compound & case & method & remark & Zn 2p3/2 BE (vs. E$_{vac}$ of the adsorbate-free surface, one-point calibration to experiment) [eV] \\
\hline
hydroxylated (0001) slab of wurtzite ZnO (bridging OH: 5.6 nm⁻²) & surface Zn atom (bonded to 4 O; 1.2 Å below the adsorbate-free surface's top heavy atom; one of 3 alike) beside the adsorbed product of the step O-H* + InMe2(dmp) → O-InMe(dmp)* + CH4 (dmp = 3-dimethylaminopropyl), 0.92 nm⁻² coverage & r2SCAN ΔSCF on r2SCAN+rVV10 geometries & its lab check passed, but had no case like this; the slab has an unscreened polarization field; the slab's own field lowers the top's lines by roughly 0.2 eV against the substrate's; its calibration, in a metal, may not carry over; the product may have lower forms & 1024.66 \\